Calculated properties

Formula; System; Theory; Remark; Stable charge across the gap of amorphous In2O3 [e]
oxygen vacancy near the a-HfO2/a-In2O3 interface; 3.2 Å into the amorphous HfO2 from interface 1, at a site bonded to 3 Hf; DFT-HSE06; "one site in one model; shallow levels aren't counted; the defect moves or rebonds away from this site; a nearby site is lower; a lower state of another sort isn't counted; a lower structure may be missing"; 2